Ba3Bi2Te2S4 (R-3m), (0001) surface, ending in Te over Bi, from the bulk band edges by r²SCAN+rVV10 → electron affinity (EA) 4.6 eV
zircon-type BiVO4, vanadium self-interstitial by r²SCAN with HSE06 band edges (remark: further charges may be stable) → number of unpaired electrons (q = +5) 0.00, number of unpaired electrons (q = +4) 1, number of unpaired electrons (q = +3) 2, number of unpaired electrons (q = +2) 3, number of unpaired electrons (q = +1) 2
ZnO, Li(Zn)-N(O) by PBE0 (remark: at or just beyond a band edge in HSE06) → double acceptor level (-2/-1) above Ev 3.21 eV, double acceptor level (-2/-1) below Ec 0.01 eV
AlN, point defect Au(Al) by DD-RSH-CAM → double acceptor level (-2/-1) above Ev 3.34 eV, double acceptor level (-2/-1) below Ec 3.13 eV